Calculated properties

* F-43m YNiSb(110)/I41/amd HfSiO4(101) stack: r2SCAN+rVV10 work of interfacial separation 1.56 J m-2, minimum atom–atom distance between film and substrate 2.34 angstrom, interface dipole barrier 1.06 eV
* Immm Ti3B4(001)/P63/mmc Ru(0001) stack: r2SCAN+rVV10 work of interfacial separation 4.22 J m-2, minimum atom–atom distance between film and substrate 2.40 angstrom, interfacial contact potential -1.39 eV
* Pm-3m HoMg(110) on I-43m Pd16S7(110): r2SCAN+rVV10 work of interfacial separation 3.80 J m-2, minimum atom–atom distance between film and substrate 2.47 angstrom, interfacial contact potential -1.51 eV
* Im-3m V(110) on Pnma BaCu2S2(001): r2SCAN+rVV10 (remark: this method failed a lab check: work of separation) work of interfacial separation 3.38 J m-2
* Ta(110) coating on Al2O3(100) (β-gallia structure): r2SCAN+rVV10 (remark: this method failed a lab check: a work of adhesion's change between two substrates) work of separation (WoS) 0.790 J m-2, work of adhesion (capped at twice the metal surface energy) 0.792 J m-2, wetting angle θ 136 °
* I4/mcm CsN3(112)/P42/mnm MgF2(100) stack: r2SCAN+rVV10 work of interfacial separation 0.569 J m-2, minimum atom–atom distance between film and substrate 2.19 angstrom, interface dipole barrier -2.18 eV
* P4/mmm CoPt(101)/P4/mmm FePt(101) stack: r2SCAN+rVV10 work of interfacial separation 4.37 J m-2, minimum atom–atom distance between film and substrate 2.63 angstrom, interfacial contact potential 0.283 eV
* P63/mmc Cr2AlC(0001)/F-43m ZnS(111)A stack: r2SCAN+rVV10 (remark: this method failed a lab check: work of separation) work of interfacial separation 1.91 J m-2
* P63/mmc Hf(10-11)/Fm-3m Au(110) stack, fit 3: r2SCAN+rVV10 work of interfacial separation 4.15 J m-2, minimum atom–atom distance between film and substrate 2.74 angstrom, interfacial contact potential -0.977 eV
* Cu3Au(111) coating on Ta2C(0001) (anti-CdI2 structure): r2SCAN+rVV10 work of separation (WoS) 4.26 J m-2, work of adhesion (capped at twice the metal surface energy) 3.26 J m-2, wetting angle θ 0 °, separation between the metal and substrate slabs 2.23 angstrom
* Pnma BaCu2S2(101)/Fd-3m Ge(111) stack: r2SCAN+rVV10 work of interfacial separation 1.55 J m-2, minimum atom–atom distance between film and substrate 2.35 angstrom, interface dipole barrier -0.818 eV
* Fm-3m Cu(100)/Fd-3m Gd2Ti2O7(100) stack: r2SCAN+rVV10 (remark: this method failed a lab check: work of separation) work of interfacial separation 0.893 J m-2
* Cmcm V2B3(010)/P63/mmc Os(10-10) stack: r2SCAN+rVV10 work of interfacial separation 5.80 J m-2, minimum atom–atom distance between film and substrate 2.26 angstrom, interfacial contact potential -1.01 eV
* P63/mmc BN(0001)/R-3m Bi2Te2Se(0001) stack: r2SCAN+rVV10 work of interfacial separation 0.284 J m-2, minimum atom–atom distance between film and substrate 3.68 angstrom, interface dipole barrier -0.235 eV
* Pnma Ni2Si(001)/R-3c AlF3(01-12) stack: r2SCAN+rVV10 (remark: this method failed a lab check: work of separation) work of interfacial separation 0.540 J m-2
* I4/mcm Nb5Si3(100) on P213 RuGe(100): r2SCAN+rVV10 (remark: this method failed a lab check: work of separation) work of interfacial separation 4.06 J m-2